First-principles data

Compound; Space group; Case; Functional; Remark; Result; measured
Cr1 V5; P63/mmc; -; SevenNet-0 (machine-learned potential); -; "isotropic shear modulus μ (Hill approximation) 32.56 GPa; Hill Young's modulus EH 92.84 GPa; single-crystal elastic constant C11 285.7 GPa; single-crystal elastic constant C12 167.3 GPa; single-crystal elastic constant C13 182.7 GPa; single-crystal elastic constant C33 244.9 GPa"; -
Ti2 W1; P21/m; -; TM; doubtful: it includes the strain energy of another functional's geometry; enthalpy of formation 0.03 eV atom⁻¹; -
Al2 B1 P3(100) slab; Imm2; 9.0 Å film; SevenNet-0+D3(BJ) (machine-learned potential); -; specific surface energy 1.06 J/m^2; -
Co4 Cu1 Ni1; P3m1; -; EAM (force field); -; "isotropic shear modulus μ (Hill approximation) 65.28 GPa; Hill Young's modulus EH 173.3 GPa; single-crystal elastic constant C11 261.4 GPa; single-crystal elastic constant C12 142.6 GPa; single-crystal elastic constant C13 97.68 GPa; single-crystal elastic constant C33 306.9 GPa"; -
Ba1 In1 Zn1; C2/m; neutral zinc self-interstitial, 24-atom cell, from the pure elements; PET-MAD-S 1.6 (machine-learned potential); -; formation enthalpy 0.90 eV; -
Mo1 W1(010) slab; Amm2; 8.9 Å film; HSE06 hybrid DFT; -; calculated VBM–CBM gap 0.00 eV; -
Cu1 Ni1 O2(100) slab; C2/m; 12.1 Å film; r²SCAN+rVV10; doubtful; E_vac − E_VBM 4.99 eV; -
Co1 Cu1 In1 Nb1(110) slab; F-43m; 4.3 Å film; MACE-MPA-0 (machine-learned potential); -; specific surface energy 1.22 J/m^2; -
Ba1 Ca2 P2(10-11) slab; P-3m1; 3.6 Å film; HSE06 hybrid DFT; -; calculated VBM–CBM gap 1.85 eV; -
BaLaFeO4; I4mm; (100) surface, 9.4 Å film; HISS; -; net magnetization 0.71 μ_B/atom; -
Ge1 La1 Rh1(001) slab; C2/m; 20.7 Å film; DFT (PBEsol); -; specific surface energy 0.88 J/m^2; -
zincblende BN; -; -; DD-RSH-CAM; -; "calculated largest Eg near the Fermi energy 6.778 eV; calculated ε(lowest unoccupied) − ε(highest occupied) 6.778 eV"; band gap 6.0 eV (cubic)
C3 Si1 Ti8; R-3m; titanium-site zirconium (3-fold site), 1 in 16; PET-OMat-S (machine-learned potential); -; ΔE_sub -0.38 eV; -
Co2 Cu1 Ti3(110) slab; P4/mmm; 4.2 Å film; DFT (PBEsol); -; "density of electronic states g(E) within roughly 0.2 eV on either side of the Fermi level 1.047 states/eV per atom; largest on-site spin moment 0.000 μB"; -
Cs1 Ga1 P1(100) slab; Immm; 7.7 Å film; HSE06 hybrid DFT; doubtful: it includes the strain energy of another functional's geometry; specific surface energy 0.62 J/m^2; -
Fe2 Ni9 Ta1; P4/mmm; neutral nickel vacancy (site 1 of 4), 48-atom cell; DFT (PBEsol); -; "density of electronic states g(E) within roughly 0.4 eV on either side of the Fermi level 0.780 states/eV per atom; electron spin polarization in an energy window around EF -43.81 %; M_tot per cell 37.92 μB; largest on-site spin moment 3.010 μB"; -